crystal & space group & method & remark & polycrystalline shear wave velocity [km s⁻¹] & Θ$_{D}$ (elastic) [K] \\
\hline
orthorhombic CsRbAgBi & Ama2 & hybrid DFT (HSE06) & - & 1.041 & 98.94 \\
monoclinic BaAl$_{2}$ZrO$_{6}$ & P2$_{1}$/c & DFT-PBEsol & - & 3.841 & 533.5 \\
HgPtF6 & R-3 & DFT-PBEsol & doubtful: two programs disagree under PBEsol & 1.218 & 168.1 \\
orthorhombic YAl & Cmcm & hybrid DFT (HSE06) & doubtful: it relaxed to a cell whose proportions differ from the given one's by over 8% & 2.463 & 278.5 \\
Fe6BGe2 & P-62m & DFT-PBEsol & - & 3.281 & 491.2 \\
rhombohedral CaLa$_{2}$CoO$_{6}$ & R-3 & DFT-PBEsol & - & 2.727 & 393.4 \\
monoclinic Sr$_{2}$BiTaO$_{6}$ & C2/m & DFT-PBEsol & - & 2.640 & 360.2 \\
orthorhombic Zn$_{2}$CdTe$_{3}$ & Cmc2$_{1}$ & DFT-PBEsol & - & 1.841 & 197.8 \\